According to r²SCAN, Zr2IrPt3Si4 in P-4m2 has a worst-axis ρ0λ of 74.7 ×10⁻¹⁶ Ω m². According to r²SCAN, SrIn2Sn2 in I4/mmm has a theoretical band gap of 0.00 eV. At the r²SCAN level, BaMg6In4 in P-6m2 shows an unscreened plasma frequency of 3.72 eV, a root mean square (RMS) electron velocity on the Fermi surface of 6.91 ×10⁵ m/s, a ρ·λ of 25.5 ×10⁻¹⁶ Ω m², a lowest plasma frequency ωp of 3.52 eV, a maximum plasma energy ħω_p of 4.10 eV and a ρλ product along the best axis of 20.9 ×10⁻¹⁶ Ω m². According to r²SCAN, Nb12P7 in P-6 has a formation energy from the elements of -0.96 eV/atom.